According to r2SCAN+rVV10, the etch step (*O)2SiF2 + HCl(g) → (*O)SiClF2 + *OH (HCl breaking the Si-O back bond) on amorphous SiO2 with a surface OH concentration of 4.1 × 10¹⁴ cm⁻² (initial first coordination shell of one Si: F at 1.58, 1.58 Å and O at 1.59, 1.61 Å, in-plane cell area 1.45 nm²) (remark: this method missed its lab check on barriers; one patch of a glass that a learned potential made; one site of one small amorphous model; the reference surface relaxed to a lower form; the surface is metastable, as it has a lower form) has a barrier height measured from the adsorbed state of 1.31 eV, a TS energy relative to separated reactants of 0.97 eV and a barrier height for the reverse reaction of 0.71 eV.
According to r2SCAN+rVV10, the reaction CHO2* + H2 → HCOOH + H* at a full inhibitor layer of HCOOH (bound by HCOOH + NH2* → CHO2* + NH3; 4.3 per nm²) on amorphous Si3N4 with 4.3 NH2 and 4.3 NH per nm² (1.16 nm² cell) (remark: this method missed its lab check on layers' densities and losses; its edge-sharing tetrahedra may be unusually reactive; one patch of a glass that a learned potential made; the slab has a lower form) has a barrier height measured from the adsorbed state of 1.99 eV, a TS energy relative to separated reactants of 1.89 eV, a reaction energy from the separated reactants to the adsorbed products of 0.84 eV, an overall reaction energy, separated reactants to separated products of 1.04 eV and a desorption energy of the gaseous by-product of 0.20 eV.
According to HSE06-D3(BJ)//r2SCAN+rVV10, the reaction Cl* + H* → HCl(g) (recombinative desorption) at neighbouring atoms of two dimers in one row (Si-Cl and Si-H) on Si(001)-2×1, otherwise covered with H, at +3.0% in-plane strain (2.51 nm² simulation cell) (remark: r2SCAN+rVV10 missed its lab check on barriers) has an activation energy of 2.95 eV, an activation energy of the reverse reaction starting from the adsorbed products of 0.11 eV and an effective energy barrier including the desorption step (largest climb from any state to any later state) of 3.10 eV.